Calculated properties

Crystal; System; Method; Remark; Result
BAs (F-43m) with Cd on 6.25% of the B sites (2.3×10²¹ cm⁻³); periodic array of neutral dopants, at the undoped r2SCAN lattice; r²SCAN; not checked against measurements; difference in Fermi level depth in the valence band (with SOC minus without, undoped host, rigid bands, equal hole count) 0.065 eV
F-43m GaP with [Mg_Ga] = 1.5×10²¹ cm⁻³ (6.25% of Ga sites); periodic arrangement of neutral dopant atoms, cell size and shape as in the undoped r2SCAN bulk; r²SCAN; not checked against measurements; difference in Fermi level depth in the valence band (with SOC minus without, undoped host, rigid bands, equal hole count) 0.027 eV
heavily I-doped In₂O₃ (Ia-3) with 1.04% substitution on the O sublattice (4.8×10²⁰ cm⁻³); periodic arrangement of neutral dopant atoms, cell size and shape as in the undoped r2SCAN bulk; r²SCAN; not checked against measurements; difference in Fermi level depth in the conduction band (with SOC minus without, undoped host, rigid bands, equal electron count) -0.001 eV
F-43m SiGe with [Cd_Ge] = 1.5×10²¹ cm⁻³ (6.25% of Ge sites); neutral dopants arranged periodically in an ordered alloy, cell fixed to the undoped r2SCAN cell; r²SCAN; not checked against measurements; difference in Fermi level depth in the valence band (with SOC minus without, undoped host, rigid bands, equal hole count) 0.057 eV
F-43m AlP with [Mg_Al] = 1.5×10²¹ cm⁻³ (6.25% of Al sites); periodic arrangement of neutral dopant atoms, cell size and shape as in the undoped r2SCAN bulk; r²SCAN; not checked against measurements; difference in Fermi level depth in the valence band (with SOC minus without, undoped host, rigid bands, equal hole count) 0.019 eV
InN (space group P6_3mc) doped with 8.9×10²⁰ cm⁻³ of Te replacing 2.78% of the N atoms; periodic arrangement of neutral dopant atoms, cell size and shape as in the undoped r2SCAN bulk; r²SCAN; not checked against measurements; difference in Fermi level depth in the conduction band (with SOC minus without, undoped host, rigid bands, equal electron count) -0.002 eV
InSb (F-43m) with S replacing 3.12% of the Sb atoms (4.5×10²⁰ cm⁻³); r2SCAN+rVV10-optimized lattice of the undoped material, ordered uncharged dopants; r²SCAN; not checked against measurements; difference in Fermi level depth in the conduction band (with SOC minus without, undoped host, rigid bands, equal electron count) -0.122 eV
cubic SrTiO₃ (Pm-3m) with Sb/(Sb+Ti) = 6.25% (1.0×10²¹ cm⁻³); periodic arrangement of neutral dopant atoms, cell size and shape as in the undoped r2SCAN bulk; r²SCAN; "not checked against measurements; forms that distort the whole host were lower"; difference in Fermi level depth in the conduction band (with SOC minus without, undoped host, rigid bands, equal electron count) 0.010 eV
2H-stacked MoSe₂ (P63/mmc) in which zirconium substitutes for 4.17% of the molybdenum atoms (impurity density 6.7×10²⁰ cm⁻³); layered bulk crystal, periodically repeated neutral dopants, lattice parameters fixed at the undoped r2SCAN+rVV10 values; r2SCAN on r2SCAN+rVV10 geometries; not checked against measurements; difference in Fermi level depth in the valence band (with SOC minus without, undoped host, rigid bands, equal hole count) -0.019 eV
ZnSe (F-43m) with As replacing 3.12% of the Se atoms (6.9×10²⁰ cm⁻³); periodic arrangement of neutral dopant atoms, cell size and shape as in the undoped r2SCAN bulk; r²SCAN; not checked against measurements; difference in Fermi level depth in the valence band (with SOC minus without, undoped host, rigid bands, equal hole count) 0.086 eV
F-43m GaP with [Be_Ga] = 1.5×10²¹ cm⁻³ (6.25% of Ga sites); periodic arrangement of neutral dopant atoms, cell size and shape as in the undoped r2SCAN bulk; r²SCAN; not checked against measurements; difference in Fermi level depth in the valence band (with SOC minus without, undoped host, rigid bands, equal hole count) 0.027 eV
P-4m2 GaAlAs₂ with 6.8×10²⁰ Be atoms/cm³ occupying 6.25% of the Ga positions; neutral dopants arranged periodically in an ordered alloy, cell fixed to the undoped r2SCAN cell; r²SCAN; not checked against measurements; difference in Fermi level depth in the valence band (with SOC minus without, undoped host, rigid bands, equal hole count) 0.087 eV